DFT results

SiF₃CH₃ on Si-terminated HfSi(210) (b < c < a setting)
functional: rev-vdW-DF2
smallest bond length between F of the adsorbate and Hf of the surface: 2.38 Å
C–H bond length in the adsorbate: 1.10 Å
C–Si bond length in the adsorbate: 1.83 Å
longest intra-adsorbate Si-F bond length: 1.63 Å